DFT results

| Compound | System | Method | Remark | Result |
|---|---|---|---|---|
| H adatom on Ir(211) with 2.2 MeCp per nm² preadsorbed | 1.82 nm² cell | rev-vdW-DF2 | - | adsorbate net charge from Bader charge analysis -0.15 e; Δφ on adsorption 0.03 eV; harmonic ν<sub>max</sub> of the adsorbate 2068 cm-1 |
| amorphous InGaZnO_x (In/Ga/Zn molar ratio 2/1/3) | O atom (bonded to 1 In and 2 Zn; to 1 In and 3 Zn without the defect; 3.16 Å from the defect) at an O vacancy holding one H (charge -1; as H on metal; the missing O was bonded to 3 In and 1 Zn; nearest metals In at 2.0 Å, In at 2.1 Å, Zn at 2.4 Å, Zn at 3.2 Å and Zn at 3.2 Å) | LAK on r²SCAN geometries | such values missed their lab check; a learned potential made the glass; it may ionize in a larger cell; metals trap two of the electrons, and in HSE06 such forms are almost never as stable as charge +1; includes a lasting rearrangement of the glass | NQCC C_Q for ¹⁷O 1.92 MHz |